DFT results

Within GAM, Pd4PtCo4 (I4/mmm) is found to have a density of states N(E) averaged over approximately EF ± 0.2 eV of 0.865 states/eV per atom, an electron spin polarization in an energy window around EF of -58.45 % and a largest on-site spin moment of 2.013 μ_B.
Within DFT-PBEsol, UNiP2 (P4/nmm) (+1.5% biaxial strain in the (001) plane, other dimensions held) is found to have a density of states N(E) averaged over approximately EF ± 0.2 eV of 1.310 states/eV per atom, an electron spin polarization in an energy window around EF of 65.27 %, a largest on-site spin moment of 1.125 μ_B, an E(ε) − E(0) of 7.517 meV per atom and an average in-plane normal stress (+ tensile, − compressive) of 5.101 GPa.
Within OFR2, Ga3Co4W (P4/mmm) is found to have a density of states N(E) averaged over approximately EF ± 0.2 eV of 0.602 states/eV per atom.
WMnP2 (P6_3/mmc) was studied in DFT-PBEsol, where its density of states N(E) averaged over approximately EF ± 0.2 eV equals 0.498 states/eV per atom, its isotropic shear modulus μ (Hill approximation) equals 136.8 GPa, its E_Hill equals 337.1 GPa, its stiffness matrix element C11 equals 330.3 GPa, its stiffness matrix element C12 equals 116.0 GPa and its stiffness matrix element C13 equals 157.0 GPa.